DFT results

PtSSe/HfS2 stack with the upper layer slid 5/6 of the long diagonal away from AbC CbA stacking, PtSSe uppermost in S-Pt-Se order from the bottom, strain-matched to a common lattice, stacking letters run upward with anion sites capitalized, AbC AcB falls at 1/3 | r2SCAN+rVV10 (remark: not checked against measurements) | energy referenced to the AbC AcB stacking order 52.51 meV per unit cell | interlayer spacing d (between the facing atomic planes) 3.372 angstrom | electrostatic potential difference (vacuum above minus vacuum below) 737.5 mV
two-layer stack of CdI2-type ZnBr2 atop ZrS2 in antiparallel AbC BaC order, stacking notation starts at the bottom, capitals mark anions, common in-plane lattice imposed on the layers | LDA (remark: not checked against measurements) | energy referenced to the AbC AcB stacking order 15.64 meV per unit cell | interlayer spacing d (between the facing atomic planes) 3.058 angstrom | electrostatic potential difference (vacuum above minus vacuum below) 89.0 mV | rigid-layer shear (C) mode frequency 12.0 cm-1 | out-of-plane rigid-layer mode frequency 33.5 cm-1
two-layer stack of CdI2-type ZnCl2 atop HfS2 in antiparallel AbC BaC order, stacking notation starts at the bottom, capitals mark anions, common in-plane lattice imposed on the layers | rev-vdW-DF2 (remark: not checked against measurements) | energy referenced to the AbC AcB stacking order 7.91 meV per unit cell | interlayer spacing d (between the facing atomic planes) 3.092 angstrom | electrostatic potential difference (vacuum above minus vacuum below) 48.7 mV | rigid-layer shear (C) mode frequency 13.9 cm-1 | out-of-plane rigid-layer mode frequency 33.7 cm-1
antiparallel bilayer of CdI2-type ZnI2 in AbC CbA stacking, stacking listed bottom to top, anions in uppercase | r2SCAN+rVV10 (remark: not checked against measurements) | energy referenced to the AbC AcB stacking order 67.63 meV per unit cell | interlayer spacing d (between the facing atomic planes) 4.247 angstrom